Computed values

At the DFT-r2SCAN level, Ti4FePd3 (P4/mmm) shows an average DOS within approximately ±0.2 eV of the Fermi level of 0.948 states/eV per atom.
According to DFT (LDA), Y<sub>2</sub>O (#164) (cell parameters taken from Sc<sub>2</sub>O) has an average DOS within approximately ±0.2 eV of the Fermi level of 0.926 states/eV per atom and a mean Fermi velocity ⟨v<sub>F</sub>⟩ of 2.454 10⁵ m/s.
According to DFT-r2SCAN, ordered LaCuAl<sub>0.5</sub>In<sub>0.5</sub>Ga<sub>2</sub> (#25) (-1.5% isotropic strain within the (100) plane) has an average DOS within approximately ±0.2 eV of the Fermi level of 0.268 states/eV per atom, an elastic strain energy of 5.123 meV atom⁻¹ and a mean biaxial stress (tension positive) of -2.842 GPa.
At the TASK level, In<sub>3</sub>Se<sub>4</sub> (#166) shows an average DOS within approximately ±0.2 eV of the Fermi level of 0.138 states/eV per atom.
At the HLE17 level, AlAgF<sub>6</sub> (#148) (uniaxial strain ∥ [0001]: -2%) (remark: doubtful: the average over energy may be far from the value at the Fermi level itself, and can even change the other way) shows an average DOS within approximately ±0.2 eV of the Fermi level of 1.345 states/eV per atom.
At the optB88-vdW level, kotulskite (PdTe) (P63/mmc) (+2.25% shear strain between [1-100] and [0001]) shows an average DOS within approximately ±0.2 eV of the Fermi level of 0.525 states/eV per atom, a mean Fermi velocity ⟨v<sub>F</sub>⟩ of 5.573 10⁵ m/s, an elastic strain energy of 0.700 meV atom⁻¹ and a stress in shear of 0.467 GPa.
At the v2-sregTM level, BaAuZn<sub>2</sub>Ge (#107) shows an average DOS within approximately ±0.2 eV of the Fermi level of 0.358 states/eV per atom.
According to vdW-DF-cx, HfSnSe<sub>2</sub>Te<sub>2</sub> (#8) has an average DOS within approximately ±0.2 eV of the Fermi level of 0.253 states/eV per atom.
At the DFT-PBEsol level, Fe<sub>2</sub>PbSi (#123) shows an average DOS within approximately ±0.2 eV of the Fermi level of 0.786 states/eV per atom, a mean Fermi velocity ⟨v<sub>F</sub>⟩ of 3.133 10⁵ m/s, a spin polarisation near the Fermi level of -43.72 % and a largest local magnetic moment (spin contribution) of 1.740 Bohr magnetons.
According to DFT-r2SCAN, La<sub>2</sub>YBiTe<sub>2</sub> (#44) (uniaxial strain ∥ [001]: +2.4%) has an average DOS within approximately ±0.2 eV of the Fermi level of 0.555 states/eV per atom, an elastic strain energy of 3.296 meV atom⁻¹ and a uniaxial normal stress (compression negative) of 1.286 GPa.
According to DFT-r2SCAN, Sc<sub>3</sub>Ni (#63) has an average DOS within approximately ±0.2 eV of the Fermi level of 1.253 states/eV per atom.
According to DFT-r2SCAN, ZrTi<sub>2</sub>NbN<sub>4</sub> (#160) has an average DOS within approximately ±0.2 eV of the Fermi level of 0.428 states/eV per atom.
According to DFT-PBEsol, Zr<sub>2</sub>ScRu<sub>3</sub> (#71) has an average DOS within approximately ±0.2 eV of the Fermi level of 0.684 states/eV per atom.
According to WC, CuBeSe<sub>2</sub> (#122) (uniaxial strain ∥ [110]: -0.5%) has an average DOS within approximately ±0.2 eV of the Fermi level of 0.673 states/eV per atom.
At the DFT (LDA) level, CuAl5 (P-3m1) shows an average DOS within approximately ±0.2 eV of the Fermi level of 0.406 states/eV per atom.
According to DFT-PBEsol, Sc<sub>6</sub>BC (#10) has an average DOS within approximately ±0.2 eV of the Fermi level of 1.172 states/eV per atom.